DFT results

| Formula | Symmetry | Functional | Bulk modulus [GPa] | experiment |
|---|---|---|---|---|
| ordered In0.2Al0.8 | R-3m | r2SCAN | 70 | - |
| NaLiO | Pnma | r2SCAN | 65 | - |
| IrSi2 | Fm-3m | r2SCAN | 199 | - |
| Mg6Ni16As7 | Fm-3m | r2SCAN | 151 | - |
| Dy6Ni16Si7 | Fm-3m | r2SCAN | 130 | - |
| Cd8Be3O11 | Cc | r2SCAN | 119 | - |
| bronze-phase titanium dioxide | - | r2SCAN+U+rVV10 | 201 | TiO2 (rutile, P42/mnm): bulk modulus = 216 GPa (isothermal) |
| Mn2Si | Cmcm | r2SCAN | 132 | - |
| Ac3SiS2 | Pmma | r2SCAN | 64 | - |
| NaCa2NTe | P4/mmm | PBEsol | 53 | - |
| LiMg2AlTe4 | I-4 | r2SCAN | 34 | - |
| YAl3C3 | R3m | r2SCAN | 163 | - |
| Sr4YBi2AlO12 | P21/c | r2SCAN+rVV10 | 142 | - |
| Ca3MnN3 | P63/m | r2SCAN | 88 | - |
| NbRh3Ga2 | P4/nmm | r2SCAN | 222 | - |
| LiMgScTeO6 | R3 | r2SCAN | 144 | - |
| Mg4Co2Rh5As3P3 | P4/mmm | r2SCAN | 146 | - |
| VNiPt | Cmcm | r2SCAN | 236 | - |
| GdHfW3(N2)(N3)23 | P1 | r2SCAN+rVV10 | 9 | - |
| Mo26Sb | R-3m | r2SCAN | 250 | - |
| La9C48O8 | P-3m1 | r2SCAN+rVV10 | 150 | - |
| Mg(OH)F | Pnma | r2SCAN | 76 | - |
| Ta3Au | P4mm | r2SCAN | 207 | - |
| wollastonite (CaSiO3) | P-1 | r2SCAN | 103 | CaSiO3 (perovskite, Pm-3m): bulk modulus = 246 GPa (third-order Birch-Murnaghan fit, X-ray diffraction compression) |
| SrZrGeO5 | C2/c | r2SCAN | 107 | - |
| Sm18Si4As17 | R-3m | r2SCAN | 78 | - |
| La4FeIr5 | C2/m | r2SCAN | 120 | - |
| NaTi3Ru3AlTe | I-4m2 | PBEsol | 89 | - |
| pyroxene-type BiGaO3 | - | r2SCAN | 94 | - |
| Pd11Se10 | P4/mmm | PBEsol | 100 | - |
| SrMg2Pt2 | I4/mmm | r2SCAN | 76 | - |
| Mn5GaN2 | Cmmm | r2SCAN | 113 | - |